First-principles data

Crystal	Space group	Method	Theoretical band gap [eV]
Sr2CuF8	C2/m	hybrid DFT (HSE06)	1.33